Computed values

r²SCAN run on NbCr3C4 [Pm-3m] finished: average DOS within approximately ±0.4 eV of the Fermi level = 0.496 states/eV per atom, spin polarization near EF = 78.62 %, largest local spin magnetic moment μ_spin = 2.197 μ_B